The band of the Ga-O stretch of OH bonded to Ga (the higher in wavenumber of 2 such; one mode per cell) at the reacting site before the step O-ZrCl3* + H2O → O-ZrCl2(OH)* + HCl (earlier: ZrCl4 binds at O-H and loses Cl as HCl) on amorphous InGaZnO4 with 6.9 OH per nm² (1.2 nm² cell) was studied in r2SCAN+rVV10 (remark: such values missed their lab check in r2SCAN+rVV10; one small patch, and a learned potential made the glass; other bonds also changed, which the equation doesn't show), where its harmonic vibrational wavenumber ν̃ equals 675 cm^-1 and its harmonic wavenumber with deuterium substituted for hydrogen equals 664 cm^-1.

Rhenium at the aluminum position in AlIr (Pm3̄m) was studied in RPBE on r2SCAN geometries (remark: not checked against measurements), where its dissolution energy of Re with elemental bulk Re and Al as reference states equals 4.24 eV.

HCl-mediated Mo–O bond scission in the MoO₃ model cluster MoO₂(OH)-OMoO₂OH in water (extra explicit H2O: 3, etchant: 1 mol/L, preassociated, pathway: metal binds incoming ligand first) was studied in ωB97M-V/C-PCM//B3LYP-D4 (remark: this method missed its lab check; the metal has fewer neighbors than in many solids, so may react far more easily than its film; the metal may hold too few waters; ωB97M-V's barriers on metals are below measured ones; forms with a further bridge, which can be much lower, were left out), where its Gibbs free energy of activation ΔG‡ at 25 °C for the greatest climb from the reactants or any previously reached minimum equals 30.6 kJ mol⁻¹ and its log10 of the Eyring rate constant per bond (s⁻¹) at 25 °C and 1 M preassociated etchant equals 7.4.

Within r2SCAN ΔSCF, beryllium at the boron position paired with interstitial hydrogen in BN (F4̄3m) (charge 0, atom: Be with 1 H at 1.40 Å and 3 N at 1.56 to 1.63 Å, part of the defect) (remark: such values missed their lab check, which had only other elements) is found to have a Be 1s XPS chemical shift vs. Be on the B site (q = -1) of 2.02 eV.

Dissolved Fe in Ta (Im3̄m) was studied in optB86b-vdW on r2SCAN geometries (remark: the same calculation in r2SCAN missed its lab check on differences between solutes), where its equilibrium activation enthalpy of vacancy-assisted diffusion, with its most stable site as the zero of energy equals 4.38 eV.

Within LAK on r2SCAN geometries, an O atom (bonded to 3 Ga; 3.41 Å from the defect) at an O vacancy holding one H (charge +1; as H on metal; the missing O was bonded to 2 Ga and 1 Zn; nearest metals Zn at 1.6 Å, Ga at 1.7 Å, Ga at 3.1 Å, Ga at 3.1 Å and Ga at 3.3 Å) in amorphous 1:4:1 indium-gallium-zinc oxide (remark: such values missed their lab check; a learned potential made the glass) is found to have a C_Q (e²qQ/h) of ¹⁷O of 4.95 MHz.

Within r2SCAN+rVV10, gadolinium at the cadmium position in CdMg₃Te₄ (P4̄3m) (chemically ordered alloy) is found to have a d_min(Gd–Te), q = 0 of 2.99 angstrom and a displacement of Gd from the lattice site in charge state 0 of 0.02 angstrom.

Within HSE06 hybrid DFT, a Si atom (bonded to 3 N at 1.75 to 1.79 Å and 1 Si at 2.42 Å; 1.5 Å from the defect's centre; 0.5 Å into the amorphous Si3N4 from the interface) at an O vacancy (charge -1; spin moment 1 μB; 0.3 Å into the amorphous Si3N4 from the interface) in a stack of SiO2 on Si3N4 (remark: one small model of the interface; the carrier is trapped on other atoms nearby) is found to have a ground-state Si partial charge from intrinsic atomic orbitals of 1.05 e.